DFT results

NiZnSe2(11-20) (space group R-3m), t_film = 7.2 Å | DFT-LDA | work function 4.99 eV
Pt2GeSi (space group Pmn21), (100) surface, 5.5 Å film | DFT-LDA | work function 5.09 eV
Si2CO2 (space group I-4m2), 2D sheet, N = 3 layers | HSE06@PBE | calculated band gap 3.95 eV
NiAl2(001) (space group Immm), t_film = 16.0 Å | DFT-LDA | work function 4.16 eV
VCo4Ni3Si4 (space group Pm), Cu substituting for Co (site 4 of 4), 12.5% Cu | DFT (PBEsol) | lattice constant a 4.933 Å | lattice constant b 3.662 Å | lattice constant c 7.197 Å | mean distance from the doped site to its 13 nearest neighbours 2.555 Å | change in volume per atom 1.034 %
Ca2GaSb (space group Amm2) | PBE+D4 | density of states within about 0.2 eV of the Fermi level 0.643 states/eV per atom | mean Fermi velocity 3.545 10⁵ m/s
HfSn3Se8 (space group P-3m1), sheet, 2 layers | PBE+D3(BJ) | calculated band gap 0.28 eV
Co4GeSi3 (space group R3), neutral Si-on-Ge antisite, 32-atom cell, from the pure elements | PBE+rVV10L (remark: doubtful: it includes the strain energy of another functional's geometry) | defect formation energy -0.85 eV
Rh3Co2Al5(100) (space group C2/m), t_film = 18.0 Å | DFT (r2SCAN) | density of states within about 0.2 eV of the Fermi level 0.371 states/eV per atom
potassium lutetium sulfide(11-20) (space group R-3m), t_film = 6.0 Å | DFT (r2SCAN) | electron affinity 2.17 eV
MgCd2ZnS4 (space group Pm), neutral copper in an interstitial position (Cu_i), 32-atom supercell, elemental reference states | SevenNet-l3i5 (machine-learned potential) | defect formation energy 1.13 eV
Sc2InN3 (space group Immm) | DFT-LDA | calculated widest gap near the Fermi level 1.030 eV | calculated gap between filled and empty levels 1.030 eV
SnGeO4 (space group Cmmm), neutral lithium in an interstitial position (Li_i), 24-atom supercell, elemental reference states | PBE+D3(BJ) (remark: doubtful: it includes the strain energy of another functional's geometry) | defect formation energy -0.57 eV
WMo2(001) (space group Fmmm), t_film = 13.5 Å | LDA (VWN) | density of states within about 0.2 eV of the Fermi level 0.788 states/eV per atom
MoTiSe2Te2 (space group P3m1), P substituting for Se (next to 3 Ti), 1 in 8 | r2SCAN+D3(BJ) | lattice constant a 3.499 Å | lattice constant c 13.29 Å | mean distance from the doped site to its 3 nearest neighbours 2.391 Å | change in volume per atom -1.185 %
TiVSi4 (space group P2/c), (001) surface, 8.7 Å film | DFT-LDA | work function 4.87 eV